{"compound": "a-InGaZnO4 at a low density of 5.24 g/cm³", "system": "Zn atom (neighbours O at 1.96, 1.97, 2.15 and 2.44 Å; H at 1.68 Å; nearest metal Zn at 2.50 Å; 1.68 Å from the defect) at interstitial H (charge -1; as H on metal; nearest metals Zn at 1.7 Å, Zn at 1.8 Å, Zn at 2.9 Å, In at 3.0 Å and Ga at 3.6 Å)", "method": "LAK on r²SCAN geometries", "remark": "such values missed their lab check; a learned potential made the glass; usually not the lowest form at this charge; includes a lasting rearrangement of the glass", "QCC C_Q for Zn-67 [MHz]": -19.7, "electric field gradient asymmetry parameter": 0.82}
{"compound": "amorphous 1:1:4 indium-gallium-zinc oxide", "system": "Zn atom (bonded to 5 O; to 4 O without the defect; 2.05 Å from the defect) at an O vacancy holding one H (charge -1; as H on metal; the missing O was bonded to 1 Ga and 3 Zn; nearest metals Ga at 1.7 Å, Zn at 2.0 Å, Zn at 2.5 Å, Zn at 2.6 Å and Zn at 3.3 Å)", "method": "r²SCAN", "remark": "such values missed their lab check; a learned potential made the glass; it may ionize in a larger cell; metals trap two of the electrons, and in HSE06 such forms are almost never as stable as charge +1; includes a lasting rearrangement of the glass", "QCC C_Q for Zn-67 [MHz]": 16.6, "electric field gradient asymmetry parameter": 0.67}
{"compound": "amorphous In-Ga-Zn oxide (In:Ga:Zn = 1:1:2)", "system": "Zn atom (bonded to 4 O; 3.57 Å from the defect) at an O vacancy (charge 0; the missing O was bonded to 1 In, 1 Ga and 2 Zn; nearest metals Zn at 1.6 Å, In at 1.9 Å, Zn at 2.3 Å, Ga at 2.5 Å and Zn at 3.2 Å)", "method": "HSE06 on r²SCAN geometries", "remark": "such values missed their lab check; a learned potential made the glass; it may ionize in a larger cell; includes a lasting rearrangement of the glass; the sign means little, as η is near 1", "QCC C_Q for Zn-67 [MHz]": -17.5}
{"compound": "amorphous In-Ga-Zn oxide (In:Ga:Zn = 3:2:1)", "system": "Zn atom (neighbours O at 1.88, 1.95, 2.01 and 2.28 Å; nearest metal Ga at 2.87 Å; 2.53 Å from the defect) at an O vacancy (charge +2; the missing O was bonded to 2 In, 1 Ga and 1 Zn; nearest metals Zn at 2.5 Å, In at 2.8 Å, Ga at 2.8 Å, In at 3.3 Å and In at 3.5 Å)", "method": "LAK on r²SCAN geometries", "remark": "such values missed their lab check; a learned potential made the glass; includes a lasting rearrangement of the glass", "QCC C_Q for Zn-67 [MHz]": 36.6, "electric field gradient asymmetry parameter": 0.49}
{"compound": "a-InZnO (In:Zn = 1:5)", "system": "Zn atom (bonded to 4 O; 3.13 Å from the defect) at interstitial H (charge -1; as H on metal; nearest metals Zn at 1.7 Å, Zn at 1.9 Å, Zn at 2.3 Å, Zn at 2.6 Å and Zn at 3.1 Å)", "method": "LAK on r²SCAN geometries", "remark": "such values missed their lab check; a learned potential made the glass; usually not the lowest form at this charge", "QCC C_Q for Zn-67 [MHz]": 28.0}
{"compound": "a-InZnO (In:Zn = 1:3)", "system": "Zn atom (bonded to 4 O; 2.74 Å from the defect) at interstitial H (charge +1; as a hydroxyl; nearest metals Zn at 2.1 Å, Zn at 2.4 Å, In at 2.6 Å, In at 2.7 Å and Zn at 2.7 Å)", "method": "r²SCAN", "remark": "such values missed their lab check; a learned potential made the glass; includes a lasting rearrangement of the glass", "QCC C_Q for Zn-67 [MHz]": 24.5, "electric field gradient asymmetry parameter": 0.67}
{"compound": "amorphous In-Ga-Zn oxide (In:Ga:Zn = 1:3:6)", "system": "Zn atom (bonded to 4 O; 3.62 Å from the defect) (the lower in coupling of 2 such) at interstitial H (charge +1; as a hydroxyl; nearest metals Zn at 2.2 Å, Zn at 2.4 Å, Zn at 2.4 Å, Ga at 2.6 Å and Zn at 2.8 Å)", "method": "r²SCAN", "remark": "such values missed their lab check; a learned potential made the glass; includes a lasting rearrangement of the glass; the sign means little, as η is near 1", "QCC C_Q for Zn-67 [MHz]": 25.8, "electric field gradient asymmetry parameter": 0.92}
{"compound": "amorphous In-Ga-Zn oxide (In:Ga:Zn = 1:3:2)", "system": "Zn atom (bonded to 4 O; 3.43 Å from the defect) at an O vacancy holding one H (charge -1; as H on metal; the missing O was bonded to 2 In and 1 Ga; nearest metals In at 1.4 Å, In at 1.8 Å, Ga at 2.3 Å, Zn at 3.4 Å and Zn at 3.4 Å)", "method": "HSE06 on r²SCAN geometries", "remark": "such values missed their lab check; a learned potential made the glass; metals trap two of the electrons, and in HSE06 such forms are almost never as stable as charge +1", "QCC C_Q for Zn-67 [MHz]": 23.2}
{"compound": "amorphous 1:2:1 indium-gallium-zinc oxide", "system": "Zn atom (bonded to 3 O; to 4 O without the defect; 2.89 Å from the defect) at interstitial H (charge -1; as a hydroxyl; nearest metals Ga at 2.4 Å, Zn at 2.5 Å, Zn at 2.5 Å, In at 2.6 Å and Ga at 2.8 Å)", "method": "LAK on r²SCAN geometries", "remark": "such values missed their lab check; a learned potential made the glass; metals trap two of the electrons, and in HSE06 such forms are almost never as stable as charge +1", "QCC C_Q for Zn-67 [MHz]": 17.7}
{"compound": "a-GaZnO (Ga:Zn = 1:5)", "system": "Zn atom (bonded to 5 O at 1.95 to 2.30 Å), sample 2, generated by quenching, no defect introduced", "method": "r²SCAN with semicore states", "remark": "such values missed their lab check; a learned potential made the glass", "QCC C_Q for Zn-67 [MHz]": 16.7}
{"compound": "amorphous In-Zn oxide (In:Zn = 5:1)", "system": "Zn atom (bonded to 4 O; 2.67 Å from the defect) at an O vacancy holding one H (charge +1; as H on metal; the missing O was bonded to 1 In and 2 Zn; nearest metals In at 1.8 Å, Zn at 2.1 Å, Zn at 2.7 Å, In at 3.6 Å and In at 3.6 Å)", "method": "LAK on r²SCAN geometries", "remark": "such values missed their lab check; a learned potential made the glass", "QCC C_Q for Zn-67 [MHz]": -25.6}
{"compound": "amorphous In-Zn oxide (In:Zn = 1:1)", "system": "Zn atom (bonded to 4 O; 3.01 Å from the defect) at interstitial H (charge +1; as a hydroxyl; nearest metals Zn at 2.5 Å, Zn at 2.6 Å, Zn at 2.6 Å, Zn at 2.7 Å and Zn at 2.7 Å)", "method": "r²SCAN", "remark": "such values missed their lab check; a learned potential made the glass; the structure isn't a minimum in HSE06; includes a lasting rearrangement of the glass", "QCC C_Q for Zn-67 [MHz]": 10.8, "electric field gradient asymmetry parameter": 0.87}
{"compound": "amorphous In-Ga-Zn oxide (In:Ga:Zn = 5:1:3)", "system": "Zn atom (bonded to 3 O; to 4 O without the defect; 2.56 Å from the defect) at an O vacancy (charge +2; the missing O was bonded to 3 In and 1 Zn; nearest metals In at 2.3 Å, In at 2.3 Å, Zn at 2.6 Å, In at 2.6 Å and In at 3.7 Å)", "method": "LAK on r²SCAN geometries", "remark": "such values missed their lab check; a learned potential made the glass", "QCC C_Q for Zn-67 [MHz]": 41.7}
{"compound": "a-GaZnO (Ga:Zn = 1:2)", "system": "Zn atom (bonded to 3 O at 1.81 to 1.92 Å), sample 1, generated by quenching, no defect introduced", "method": "r²SCAN with semicore states", "remark": "such values missed their lab check; a learned potential made the glass", "QCC C_Q for Zn-67 [MHz]": 56.2}
{"compound": "amorphous 3:1:2 indium-gallium-zinc oxide", "system": "Zn atom (bonded to 4 O at 1.93 to 2.02 Å), sample 4, generated by quenching, no defect introduced", "method": "r²SCAN with semicore states", "remark": "such values missed their lab check; a learned potential made the glass", "QCC C_Q for Zn-67 [MHz]": 17.0}
{"compound": "amorphous 2:1:3 indium-gallium-zinc oxide", "system": "Zn atom (bonded to 4 O; to 3 O without the defect; 2.93 Å from the defect) at an O vacancy (charge +2; the missing O was bonded to 2 In, 1 Ga and 1 Zn; nearest metals In at 2.2 Å, Ga at 2.3 Å, In at 2.3 Å, Zn at 2.9 Å and Zn at 3.4 Å)", "method": "r²SCAN", "remark": "such values missed their lab check; a learned potential made the glass; includes a lasting rearrangement of the glass", "QCC C_Q for Zn-67 [MHz]": -28.2, "electric field gradient asymmetry parameter": 0.76}
{"compound": "amorphous 2:1:2 indium-gallium-zinc oxide", "system": "Zn atom (bonded to 4 O at 1.93 to 2.00 Å), sample 2, generated by quenching, no defect introduced", "method": "LAK on r²SCAN geometries", "remark": "such values missed their lab check; a learned potential made the glass", "QCC C_Q for Zn-67 [MHz]": -8.4}
{"compound": "amorphous In-Ga-Zn oxide (In:Ga:Zn = 5:1:6)", "system": "Zn atom (bonded to 4 O; to 5 O without the defect; 2.61 Å from the defect) at an O vacancy (charge +2; the missing O was bonded to 2 In and 2 Zn; nearest metals In at 2.5 Å, Zn at 2.6 Å, Zn at 2.6 Å, Zn at 2.6 Å and In at 2.7 Å)", "method": "LAK on r²SCAN geometries", "remark": "such values missed their lab check; a learned potential made the glass", "QCC C_Q for Zn-67 [MHz]": 35.0}